Computed values

formula	symmetry	case	functional	remark	result
NbPtSi	Pnma	(001) surface, 3.7 Å film	r2SCAN	-	mean NN distance 2.454 Å; slab thickness between the outermost nuclei 2.287 Å; minimum nearest-neighbour distance 2.358 Å
Ti₂Ge	P4/nmm, No. 129	(101) surface, 9.7 Å film	r2SCAN	-	mean NN distance 2.589 Å; slab thickness between the outermost nuclei 8.393 Å; minimum nearest-neighbour distance 2.475 Å
PtSn₂Se₆	R-3, No. 148	free-standing 2D crystal, 1 layer	r2SCAN+rVV10	-	mean NN distance 2.557 Å; thickness between the outermost atoms 2.988 Å; lattice parameter along the a axis 6.529 Å
NiRuMo₂	-	(100)-oriented slab, about 8 Å thick ({110} on the underlying tetragonal axes), with Pt for the outermost Ni	PBEsol	-	mean NN distance 2.595 Å; thickness between the outermost atoms 5.728 Å; separation between a replacement atom and the closest atom in the rest of the thin film 2.664 Å
CaBa₈	I4/mmm, No. 139	(110) surface, 9.0 Å film	r2SCAN	-	mean NN distance 4.304 Å; slab thickness between the outermost nuclei 6.104 Å; minimum nearest-neighbour distance 4.277 Å
Bi₂Sn₂Ca	Cmcm, No. 63	(001) surface, 9.2 Å film	PBEsol	-	mean NN distance 3.137 Å; slab thickness between the outermost nuclei 7.282 Å; minimum nearest-neighbour distance 3.085 Å
AlNiMoTa	F-43m, No. 216	(110) surface, 10.8 Å film	r2SCAN	-	mean NN distance 2.597 Å; slab thickness between the outermost nuclei 8.839 Å; minimum nearest-neighbour distance 2.516 Å
ReGa3	P42/mnm	(100) surface, 16.2 Å film	PBEsol	-	mean NN distance 2.490 Å; slab thickness between the outermost nuclei 15.03 Å; minimum nearest-neighbour distance 2.332 Å
Pt₃CaSi	I4mm, No. 107	(100) surface, 4.0 Å film	r2SCAN	-	mean NN distance 2.434 Å; slab thickness between the outermost nuclei 2.709 Å; minimum nearest-neighbour distance 2.278 Å
TlCoCl3	P63/mmc	(10-10) surface, 11.7 Å film	r2SCAN	-	mean NN distance 2.581 Å; slab thickness between the outermost nuclei 9.646 Å
Sn₆Ni₄Y	I-42m, No. 121	(001) surface, 9.3 Å film	r2SCAN	-	mean NN distance 2.588 Å; slab thickness between the outermost nuclei 8.919 Å; minimum nearest-neighbour distance 2.459 Å
Ni₂PdFe₂Mn	P4mm, No. 99	(110) surface, 7.4 Å film	PBEsol	-	mean NN distance 2.442 Å; slab thickness between the outermost nuclei 6.137 Å; minimum nearest-neighbour distance 2.356 Å
AlAuTa₂	P4mm, No. 99	(110) surface, 10.1 Å film	r2SCAN	-	mean NN distance 2.734 Å; slab thickness between the outermost nuclei 8.260 Å; minimum nearest-neighbour distance 2.675 Å
Ga₂Pt₇Ba₃	C2/m, No. 12	(100) surface, 9.2 Å film	r2SCAN	-	mean NN distance 2.712 Å; slab thickness between the outermost nuclei 7.999 Å; minimum nearest-neighbour distance 2.485 Å
zircon-type hafnium silicate	-	(110) surface, 9.3 Å film	r2SCAN	-	mean NN distance 1.711 Å; slab thickness between the outermost nuclei 8.825 Å; minimum nearest-neighbour distance 1.617 Å
VCr2Mn	I4/mmm	(100) surface, 6.0 Å film	PBEsol	doubtful	mean NN distance 2.396 Å; slab thickness between the outermost nuclei 4.037 Å; minimum nearest-neighbour distance 2.336 Å
Cu₂YLa	Fm-3m, No. 225	(110) surface, 9.9 Å film	r2SCAN	-	mean NN distance 2.847 Å; slab thickness between the outermost nuclei 8.213 Å; minimum nearest-neighbour distance 2.837 Å
rocksalt yttrium monosulfide	Fm-3m, No. 225	(001) surface, 13.6 Å film	r2SCAN	-	mean NN distance 2.716 Å; slab thickness between the outermost nuclei 11.48 Å; minimum nearest-neighbour distance 2.645 Å
Sn₄Au₃	-	(100)-oriented slab, about 8 Å thick (on the ordered crystal's own axes), with Ge for the outermost Sn	PBEsol	-	mean NN distance 2.672 Å; thickness between the outermost atoms 6.484 Å; separation between a replacement atom and the closest atom in the rest of the thin film 2.495 Å
CuHf₃	P4/mmm, No. 123	(110) surface, 4.4 Å film	r2SCAN	-	mean NN distance 2.656 Å; slab thickness between the outermost nuclei 2.098 Å; minimum nearest-neighbour distance 2.572 Å
Pd₄Cr	I4/m, No. 87	(110) surface, 12.9 Å film	r2SCAN	not the ground state	mean NN distance 2.690 Å; slab thickness between the outermost nuclei 11.88 Å; minimum nearest-neighbour distance 2.639 Å
Sc2SiTe	R-3m	(10-10) surface, 6.8 Å film	r2SCAN	-	mean NN distance 2.692 Å; slab thickness between the outermost nuclei 6.500 Å; minimum nearest-neighbour distance 2.503 Å
Sr2TiO3F2	P4/nmm	(100) surface, 3.8 Å film	HSE06	-	mean NN distance 2.108 Å; slab thickness between the outermost nuclei 5.536 Å; minimum nearest-neighbour distance 1.746 Å
RuCrMo₂N₄	P-3m1, No. 164	(10-10) surface, 12.2 Å film	PBEsol	doubtful	mean NN distance 2.038 Å; slab thickness between the outermost nuclei 10.86 Å; minimum nearest-neighbour distance 1.942 Å
Mn₃NaO₆	C2/m, No. 12	(010) surface, 12.6 Å film	PBEsol	-	mean NN distance 1.927 Å; slab thickness between the outermost nuclei 11.15 Å; minimum nearest-neighbour distance 1.813 Å
ReB2-type ruthenium diboride	-	(10-10) surface, 10.0 Å film	r2SCAN	-	mean NN distance 1.917 Å; slab thickness between the outermost nuclei 8.152 Å; minimum nearest-neighbour distance 1.737 Å
In₂PtSc	I4/mmm, No. 139	(100) surface, 9.0 Å film	r2SCAN	-	mean NN distance 2.834 Å; slab thickness between the outermost nuclei 7.516 Å; minimum nearest-neighbour distance 2.644 Å
Al₄Pd₅Mg	P4/mmm, No. 123	(110) surface, 6.4 Å film	r2SCAN	-	mean NN distance 2.577 Å; slab thickness between the outermost nuclei 4.494 Å; minimum nearest-neighbour distance 2.457 Å
Zn₂Co₃Ge₂	-	(0001)-oriented slab, about 13 Å thick (on the ordered crystal's own axes), with Hg for the outermost Zn	PBEsol	-	mean NN distance 2.430 Å; thickness between the outermost atoms 12.43 Å; separation between a replacement atom and the closest atom in the rest of the thin film 2.739 Å
Ga₂PtIrBa	P4/nmm, No. 129	(100) surface, 4.4 Å film	r2SCAN	-	mean NN distance 2.561 Å; slab thickness between the outermost nuclei 2.753 Å; minimum nearest-neighbour distance 2.457 Å
NiRu₆Ta₅	Immm, No. 71	(001) surface, 19.1 Å film	r2SCAN	-	mean NN distance 2.613 Å; slab thickness between the outermost nuclei 17.54 Å; minimum nearest-neighbour distance 2.510 Å
Al₄CoRh₅	-	(110)-oriented slab, about 8 Å thick, with Cu for the outermost Al	PBEsol	-	mean NN distance 2.486 Å; thickness between the outermost atoms 6.377 Å; separation between a replacement atom and the closest atom in the rest of the thin film 2.563 Å